Crystal, Space group, Case, Functional, Result, experiment
Li₄Al₃NbO₈, "P3m1, No. 156", -, "r²SCAN, with a core hole", mean O 1s core-level binding energy from core-hole calculations 531.54 eV; range of O 1s core-level binding energies across sites 1.25 eV, -
Al₄SiO₈, "C2/m, No. 12", -, DD-r²SCANH, calculated band-gap energy 8.79 eV, "Al4SiO8 (mullite, Pbam): band gap 7.7 eV (single crystal, electron energy loss)"
CaSc₇O₈, "Fm3̄m, No. 225", -, r²SCAN, formation energy -3.11 eV per atom, -
TiGaAl₂, "I4/mmm, No. 139", -, r²SCAN, formation energy -0.44 eV per atom, -
NaAg₃Bi₂Ni₄V₆O₂₄, "P1̄, No. 2", -, r²SCAN+U, bulk modulus K 99 GPa, -
Ba₅YO₆, "C2/m, No. 12", -, "phonons alone in r²SCAN, at 300 K", "r2SCAN electron mean free path at 300 K, including any spin-orbit correction 7.5 nm; phonon contribution to the electrical resistivity at 300 K 57.92 μΩ cm", -
BaBeGe, "P6₃/mmc, No. 194", -, r²SCAN, magnetic moment per atom 0.00 μ_B/atom, -
InTa₇O₁₉, "P6̄c2, No. 188", -, HSE06, magnetic moment per atom 0.00 μ_B/atom, -
TiGe7O16, Cmmm, -, r²SCAN, magnetic moment per atom 0.00 μ_B/atom, -
KBO2, R-3c, -, r²SCAN, shear modulus 15 GPa; Young's modulus 41 GPa, -
TiNi₄H, "P4/m, No. 83", -, r²SCAN, bulk modulus K 214 GPa, -
ZnBeTe2, R3m, temperature: 300, "Boltzmann equation in PET-MAD, on a structure that the potential relaxed and DFT didn't", "relative coherence contribution to the lattice thermal conductivity at 300 K (BTE, machine-learned potential) 0.00 %; relative contribution of four-phonon processes to the scattering of heat-carrying modes at 300 K, from the Boltzmann transport equation with a machine-learned potential 13.0 %; Λ at κ_cum/κ_L = 0.5 (MLP-based phonon BTE, 300 K) 249.7 nm; a-axis lattice thermal conductivity at 300 K (BTE, machine-learned potential) 24.21 W m-1 K-1; lattice thermal conductivity along the b axis at 300 K from the Boltzmann transport equation with a machine-learning potential 24.21 W m-1 K-1; phonon thermal conductivity along the c axis at 300 K from the BTE with an ML potential 21.98 W m-1 K-1", -
Zn2ZrMo4N8, P2/c, -, r²SCAN, shear modulus 128 GPa; Young's modulus 331 GPa, -
Cs2GeCl3F, Pnma, -, DD-r²SCANH with spin-orbit coupling, "smallest vertical gap relative to the band gap E_g, both from DD-r2SCANH 0.00 eV", -
Sr₄Ta₃VO₁₂, "Im3̄m, No. 229", -, r²SCAN, bulk modulus K 177 GPa, -
ordered GeSe₀.₈₇₅S₀.₁₂₅, "P1̄, No. 2", -, "a photodiode's simulation (drift-diffusion, with HSE06's gap and AMSET on r²SCAN's bands)", photodetector bandwidth 2.19 GHz; bandwidth-efficiency product 1.45 GHz; photocurrent density at saturation 777.4 A/cm²; QE at 670 nm 66 %, -